{"formula": "CuSi₂P₃", "sg": "Imm2", "case": "-1% equibiaxial strain in (100)", "xc": "r2SCAN", "remark": "without LO-TO splitting", "ω_max(Γ) [1/cm]": 539}
{"formula": "Au₂InSn₂Sb", "sg": "P4̄m2", "xc": "PBEsol", "remark": "without LO-TO splitting", "ω_max(Γ) [1/cm]": 142}
{"formula": "LuGeNO₂", "sg": "Imma", "xc": "MACE-MPA-0+D3(BJ) (machine-learned potential)", "remark": "without LO-TO splitting", "ω_max(Γ) [1/cm]": 740}
{"formula": "Cu₆SnWSe₄S₄", "sg": "Imm2", "case": "+2.4% biaxial strain parallel to (010), zero out-of-plane strain", "xc": "HSE06", "remark": "without LO-TO splitting", "ω_max(Γ) [1/cm]": 443}
{"formula": "Sr₂MgSb₂", "sg": "Cmc2₁", "case": "-2.4% uniaxial strain parallel to [001]", "xc": "r2SCAN", "remark": "without LO-TO splitting", "ω_max(Γ) [1/cm]": 252}
{"formula": "Ca₂Se₃", "sg": "I4₁md", "xc": "SOGGA", "remark": "without LO-TO splitting", "ω_max(Γ) [1/cm]": 234}
{"formula": "TiNbP2", "sg": "P-3m1", "case": "on the lattice of TiWP2", "xc": "HISS", "remark": "without LO-TO splitting", "ω_max(Γ) [1/cm]": 442}
{"formula": "Hf₃SnO₈", "sg": "P4̄3m", "xc": "PBEsol", "remark": "without LO-TO splitting", "ω_max(Γ) [1/cm]": 709}